Computed values

* V_O–S complex near the a-HfO₂/a-In₂O₃ interface, 2.0 Å deep in a-HfO₂, measured from interface 1: DFT (r2SCAN) (remark: one site in one model; a metastable level in HSE06; includes a wider rearrangement of the stack; the same calculation in HSE06 missed its lab check) (+6/+4) charge transition level above the VBM of amorphous In₂O₃ 1.12 eV